orthorhombic Ag₂CaGeS₄ (I222), +1.5% uniaxial strain along [100]; AM05; volume 21.3 Å³ per atom
CaHfSiO5 (C2/c); PBEsol; volume 12.6 Å³ per atom